DFT results

Zr₂Ni₂Sn (space group Cmmm, no. 65) / PBEsol / elastic Debye temperature 353.3 K
SrAg₂S₂ (space group I4₁/amd, no. 141) / PBEsol / elastic Debye temperature 212.0 K
Zr₄LiCu (space group Cmmm, no. 65) / PBEsol / elastic Debye temperature 333.0 K
TiNbCN (space group P4/mmm, no. 123) / PBEsol / elastic Debye temperature 826.3 K